| crystal | system | theory | remark | result |
|---|---|---|---|---|
| amorphous Si2N2O with 1.7 NH2, 3.4 OH and 3.4 NH per nm² | reaction O-H* + SnCl4 → O-SnCl3* + HCl, 1.18 nm² cell | ωB97M-V//r2SCAN+rVV10 | not checked against measurements; its edge-sharing tetrahedra may be unusually reactive; one patch of a glass that a learned potential made; the slab has a lower form | final-state energy with products adsorbed, relative to reactants at infinite separation -0.36 eV; reaction energy between isolated reactants and isolated products -0.16 eV; desorption energy of the gaseous by-product 0.21 eV |
| the reaction Ni(EtCp)* + H* → Ni* + EtCpH* on Si-terminated NiSi2(111) | EtCpH: 1-ethylcyclopentadiene | rev-vdW-DF2 | this method puts whole depositions too far uphill | reaction energy relative to isolated adsorbed species, without coadsorbate interactions 0.11 eV |
| the reaction SiN(CH3)2* → N(CH3)2* + Si* on Si-terminated PtSi(011) (axes b < a < c) | - | r2SCAN+rVV10//rev-vdW-DF2 | not checked against measurements | reaction energy relative to isolated adsorbed species, without coadsorbate interactions -0.21 eV |
| MoH* → Mo* + H* on hexagonal MoSi2(10-11) (Si-terminated) | - | optB88-vdW//rev-vdW-DF2 | this method puts whole depositions too far uphill | reaction energy relative to isolated adsorbed species, without coadsorbate interactions -0.26 eV |